Calculated properties

formula  space group  system  theory  remark  result
YMnPdSi2  -  (100) surface slab, thickness ≈ 8 Å, Fe substituted for the outermost Mn  DFT (LDA)  doubtful: the run may have ended in a false, metastable or unconverged electronic or spin state  density of states within about 0.2 eV of the Fermi level 0.896 states/eV per atom; spin polarisation near the Fermi level -27.62 %; largest spin moment on one atom 1.964 μB
HfGe2(0001) surface  P6222  d_slab = 21.0 Å  DFT-PBEsol  -  surface energy 1.76 J/m2
La2PtCu3Al4  C222  -  DFT-PBEsol  -  density of states within about 0.4 eV of the Fermi level 0.653 states/eV per atom
Cs2Te3  Immm  -  DFT (LDA)  -  hole mass (harmonic mean over directions) 1.243 m_e
Pt3Ni5GeSi3  Pm  neutral germanium-on-silicon antisite (GeSi) (next to 6 Ni and 3 Pt), 24-atom supercell, referenced to the pure elements  DFT-HSE06  doubtful: it includes the strain energy of another functional's geometry  formation energy 0.72 eV
LiLa2FeO6  R-3  gallium substitutional on iron (GaFe), on 1 of 4 sublattice sites  PBEsol+SOC  not the ground state  net spin moment of the cell 7.052 μB; largest spin moment on one atom 2.287 μB; largest orbital moment on one atom, in size 0.001 μB
HfNbSnS6  P312  -  HSE06+D3(BJ)  doubtful: it includes the strain energy of another functional's geometry  formation energy -1.13 eV/atom
C11b Cr2Al  I4/mmm  In substituting for Al, 1 in 9  DFT-r2SCAN  -  substitution energy 1.51 eV
Bi2Al4O9  Pbam  Cr substituting for Al (4-fold site), 1 in 8  SOGGA  -  net spin moment of the cell 2.999 μB; largest spin moment on one atom 2.590 μB
Si2CGe(010) surface  Cm  d_slab = 5.0 Å  DFT-r2SCAN  -  mean distance to the nearest neighbour 1.894 Å; distance between the film's outermost nuclei 3.796 Å; shortest distance between two atoms 1.829 Å
Sc4Cu2ZnAl  R-3m  neutral Cu vacancy, 32-atom cell  DFT-PBEsol  -  density of states within about 0.4 eV of the Fermi level 0.922 states/eV per atom
Ga6Te2Se3S  Cm  atomically thin sheet, 1 ML  PBEsol+D3(BJ)  doubtful  ionization energy 5.40 eV